DFT results

## Zr6SiAs2 (P-62m)
r2SCAN meta-GGA results
average QTAIM charge of Zr: 1.00 e
average QTAIM charge of Si: -2.18 e
average QTAIM charge of As: -1.90 e

## monoclinic CdGe5Br12 (C2/m)
r2SCAN+rVV10 results
average QTAIM charge of Cd: 1.08 e
average QTAIM charge of Ge: 0.99 e
average QTAIM charge of Br: -0.50 e

## Ta4MnNi (I422)
r2SCAN meta-GGA results
average QTAIM charge of Ta: 0.57 e
average QTAIM charge of Mn: -0.84 e
average QTAIM charge of Ni: -1.44 e

## trigonal Ga7Mg12Ca2 (P-3)
r2SCAN meta-GGA results
average QTAIM charge of Ca: 1.33 e
average QTAIM charge of Mg: 1.43 e
average QTAIM charge of Ga: -2.82 e

## orthorhombic AgNb3 (Cmmm)
r2SCAN meta-GGA results
average QTAIM charge of Nb: 0.18 e
average QTAIM charge of Ag: -0.54 e

## cubic InYFr2Cl6 (Fm-3m)
r2SCAN+rVV10 results
average QTAIM charge of Fr: 0.91 e
average QTAIM charge of Y: 2.16 e
average QTAIM charge of In: 0.82 e
average QTAIM charge of Cl: -0.80 e

## rhombohedral Zn2P2Se6 (zinc phosphorus triselenide) (R-3)
r2SCAN+rVV10 results
average QTAIM charge of Zn: 0.87 e
average QTAIM charge of P: 0.41 e
average QTAIM charge of Se: -0.43 e

## MgIr2In4 (R-3m)
r2SCAN meta-GGA results
average QTAIM charge of Mg: 1.46 e
average QTAIM charge of Ir: -1.68 e
average QTAIM charge of In: 0.48 e

## Y5RhIn2 (Pbam)
r2SCAN meta-GGA results
average QTAIM charge of Y: 1.43 e
average QTAIM charge of Rh: -2.76 e
average QTAIM charge of In: -2.20 e

## rhombohedral BaGeF6 (barium hexafluorogermanate) (R-3m)
r2SCAN meta-GGA results
average QTAIM charge of Ba: 1.81 e
average QTAIM charge of Ge: 2.79 e
average QTAIM charge of F: -0.77 e

## monoclinic WMg2AgO6 (P2_1/c)
r2SCAN meta-GGA results
average QTAIM charge of Ag: 1.03 e
average QTAIM charge of Mg: 1.77 e
average QTAIM charge of W: 3.16 e
average QTAIM charge of O: -1.29 e

## tetragonal Rh12FeMn3 (P4/mmm)
r2SCAN meta-GGA results
average QTAIM charge of Mn: 0.92 e
average QTAIM charge of Fe: 0.79 e
average QTAIM charge of Rh: -0.30 e

## rhombohedral AlZn3Ca4 (R-3m)
r2SCAN meta-GGA results
average QTAIM charge of Ca: 1.29 e
average QTAIM charge of Zn: -1.24 e
average QTAIM charge of Al: -1.44 e

## monoclinic CuLaS2 (P2_1/c)
r2SCAN meta-GGA results
average QTAIM charge of La: 1.89 e
average QTAIM charge of Cu: 0.45 e
average QTAIM charge of S: -1.17 e

## tetragonal Al5Ag (P4/mmm)
r2SCAN meta-GGA results
average QTAIM charge of Ag: -0.76 e
average QTAIM charge of Al: 0.15 e

## C14H14MnN10 (P-1)
r2SCAN+rVV10 results
average QTAIM charge of Mn: 1.53 e
average QTAIM charge of C: 0.24 e
average QTAIM charge of N: -0.60 e
average QTAIM charge of H: 0.08 e